HSE06 hybrid DFT gives half-Heusler CoGeV a computed E_g of 1.6 eV. HSE06 hybrid DFT predicts that tetragonal CuFeI4 [No. 82] (remark: not the ground state) has a computed E_g of 1.5 eV. r2SCAN+SOC gives tetragonal Cu3Ge [No. 123] (in the unit cell of Pd3Ge) a computed E_g of 0.0 eV. In the lab, SeZn (phase not stated) shows a band gap of 2.82 eV (direct (Γ), extrapolated to 0 K). HSE06 hybrid DFT predicts that hexagonal SeZn [No. 194] (remark: doubtful) has a computed E_g of 0.7 eV. r2SCAN meta-GGA predicts that rhombohedral AsIn2N [No. 160] (in the unit cell of In2NP) has a computed E_g of 0.0 eV. GGA-PBEsol gives monoclinic S2Se4TeZn7 [No. 8] (sheared by +1.8% between the [001] and [010] axes) a computed E_g of 0.9 eV. vdW-DF-cx predicts that cubic CaIn2Mg [No. 225] has a computed E_g of 0.0 eV. r2SCAN meta-GGA gives tetragonal Al2S2Se [No. 109] a computed E_g of 3.4 eV. HSE06 hybrid DFT predicts that monoclinic Ag2Al2Mg [No. 12] (+1.2% isotropic strain within the (001) plane) has a computed E_g of 0.0 eV. GW (G0W0 from r2SCAN) predicts that rhombohedral Ga5P4Sb [No. 160] (external pressure of 1.5 GPa) (remark: doubtful) has a computed E_g of 0.8 eV. EV93 gives rhombohedral Cl6In2NaY [No. 146] (in the unit cell of NaScIn2Cl6) a computed E_g of 3.8 eV. HISS predicts that cubic Li2YZr [No. 225] (in the unit cell of YZrZn2) has a computed E_g of 0.0 eV.